{"compound": "gas-phase protolysis Ru(Me-amd)2(CO)2 + CH3OH → Ru(Me-amd)(CH3O)(CO)2 + HMe-amd", "system": "HMe-amd: N,N'-dimethylacetamidine, Me-amd: N,N'-dimethylacetamidinate", "method": "ωB97M-V//ωB97X-D3(BJ)", "Eckart tunnelling correction κ for the highest-energy TS at 100 °C": 1, "Eckart tunnelling correction κ for the highest-energy TS at 200 °C": 1, "Eckart tunnelling correction κ for the highest-energy TS at 300 °C": 1, "Eckart tunnelling correction κ for the highest-energy TS at 400 °C": 1}
{"compound": "Ir(CH3O)2F4 + CH3OH → Ir(CH3O)3F3 + HF (gas-phase protonolysis)", "method": "ωB97M-V//ωB97X-D3(BJ)", "Eckart tunnelling correction κ for the highest-energy TS at 100 °C": 1, "Eckart tunnelling correction κ for the highest-energy TS at 200 °C": 1, "Eckart tunnelling correction κ for the highest-energy TS at 300 °C": 1, "Eckart tunnelling correction κ for the highest-energy TS at 400 °C": 1}
{"compound": "the gas-phase ligand exchange TaCp(CO)4 + AlCl3 → TaCl(CO)4 + AlCpCl2", "method": "ωB97M-V//ωB97X-D3(BJ)", "Eckart tunnelling correction κ for the highest-energy TS at 100 °C": 1, "Eckart tunnelling correction κ for the highest-energy TS at 200 °C": 1, "Eckart tunnelling correction κ for the highest-energy TS at 300 °C": 1, "Eckart tunnelling correction κ for the highest-energy TS at 400 °C": 1}
{"compound": "gas-phase protolysis Ni(CH2CHCH2)Cp + CH3C(O)OH → Ni(CH3C(O)O)Cp + CH3CHCH2", "method": "ωB97M-V//ωB97X-D3(BJ)", "κ_Eckart at 100 °C for the highest TS on the triplet path": 3.1, "κ_Eckart at 200 °C for the highest TS on the triplet path": 2, "κ_Eckart at 300 °C for the highest TS on the triplet path": 1.6, "κ_Eckart at 400 °C for the highest TS on the triplet path": 1.4}
{"compound": "Ga(CH3)3 + CH3CH2OH → Ga(CH3CH2O)(CH3)2 + CH4 (gas-phase protonolysis)", "method": "ωB97M-V//ωB97X-D3(BJ)", "Eckart tunnelling correction κ for the highest-energy TS at 100 °C": 3.6, "Eckart tunnelling correction κ for the highest-energy TS at 200 °C": 2.2, "Eckart tunnelling correction κ for the highest-energy TS at 300 °C": 1.7, "Eckart tunnelling correction κ for the highest-energy TS at 400 °C": 1.5}
{"compound": "OsO4 + HI → OsO3(OH)I (addition, gas phase)", "method": "ωB97M-V//ωB97X-D3(BJ)", "Eckart tunnelling correction κ for the highest-energy TS at 100 °C": 2.8, "Eckart tunnelling correction κ for the highest-energy TS at 200 °C": 1.8, "Eckart tunnelling correction κ for the highest-energy TS at 300 °C": 1.5, "Eckart tunnelling correction κ for the highest-energy TS at 400 °C": 1.3}
{"compound": "gas-phase formation of CoH(CO)3 and Al(CH2CHCH2)(CH3)2 from Co(CH2CHCH2)(CO)3 and AlH(CH3)2 via ligand exchange", "method": "ωB97M-V//ωB97X-D3(BJ) (ωB97X-V for some structures)", "Eckart tunnelling correction κ for the highest-energy TS at 100 °C": 1, "Eckart tunnelling correction κ for the highest-energy TS at 200 °C": 1, "Eckart tunnelling correction κ for the highest-energy TS at 300 °C": 1, "Eckart tunnelling correction κ for the highest-energy TS at 400 °C": 1}
{"compound": "gas-phase oxidative addition of CH3OH to the rhodium complex Rh(hfac)(CO), yielding RhH(CH3O)(hfac)(CO)", "system": "hfac: hexafluoroacetylacetonate", "method": "ωB97M-V//ωB97X-D3(BJ)", "Eckart tunnelling correction κ for the highest-energy TS at 100 °C": 2, "Eckart tunnelling correction κ for the highest-energy TS at 200 °C": 1.5, "Eckart tunnelling correction κ for the highest-energy TS at 300 °C": 1.4, "Eckart tunnelling correction κ for the highest-energy TS at 400 °C": 1.3}